Simulation summary

Gd2Sc2O [P4/mmm], at a pressure of 8 GPa by r²SCAN => N(E) within ~0.2 eV of EF 0.862 states/eV per atom, near-EF spin polarization -13.62 %, maximum spin magnetic moment on a single atom 6.894 μ_B
SrRhCoSnSi [Imm2] by TM => N(E) within ~0.2 eV of EF 0.392 states/eV per atom